Calculated properties

HSE06 (partly with r²SCAN force constants) + T-matrix and Boltzmann transport run on corundum (Al2O3), vanadium substitutional on Al, charge +2, no free-carrier scattering, 1e20 defects/cm³, averaged over directions (remark: the same calculation in r2SCAN missed its lab check on dopants that give free carriers; the defect's scattering is probably a little low) finished: phonon heat conductivity at a temperature of 200 K = 53.0 W/m-K, phonon heat conductivity at a temperature of 400 K = 22.3 W/m-K, phonon heat conductivity at a temperature of 600 K = 14.9 W/m-K
PBEsol (partly with r²SCAN force constants) + T-matrix and Boltzmann transport run on 3C-SiC, point defect Re_C, charge +1, 2 unpaired electrons, Re relaxed off the site, no free-carrier scattering, 1e20 defects/cm³ (remark: the same calculation in r2SCAN missed its lab check on dopants that give free carriers; the defect's scattering is probably a little low; leaves out scattering by the defect's spin or reorientation; from a small supercell, whose images affect the defect strongly) finished: phonon heat conductivity at a temperature of 200 K = 147 W/m-K, phonon heat conductivity at a temperature of 400 K = 105 W/m-K, phonon heat conductivity at a temperature of 600 K = 82.5 W/m-K
PBEsol (partly with r²SCAN force constants) + T-matrix and Boltzmann transport run on cubic In2O3, point defect B_In, C2-symmetric In site, charge +2, B relaxed off the site, no free-carrier scattering, 1e20 defects/cm³ (remark: the same calculation in r2SCAN missed its lab check on dopants that give free carriers; the defect's scattering is probably a little low) finished: phonon heat conductivity at a temperature of 200 K = 13.6 W/m-K, phonon heat conductivity at a temperature of 400 K = 7.21 W/m-K, phonon heat conductivity at a temperature of 600 K = 5.16 W/m-K
r²SCAN + T-matrix and Boltzmann transport run on cubic GaSb, point defect Mg_i, charge +2, no free-carrier scattering, 1e20 defects/cm³ (remark: this method missed its lab check on dopants that give free carriers; the defect's scattering is probably a little low) finished: phonon heat conductivity at a temperature of 200 K = 43.1 W/m-K, phonon heat conductivity at a temperature of 400 K = 21.3 W/m-K, phonon heat conductivity at a temperature of 600 K = 13.6 W/m-K